First-principles data

1. HfWO4 [P-1, no. 2]: PET-OMAD-S (machine-learned potential) volume 10.8 Å³/atom
2. W4As4I3Br [Pm, no. 6]: rev-vdW-DF2 volume 22.6 Å³/atom
3. HfZr7N8 [C2/m, no. 12]: PBEsol volume 11.7 Å³/atom
4. Al2InGa3N6 [C2/m, no. 12]: PET-OMat-S (machine-learned potential) volume 9.9 Å³/atom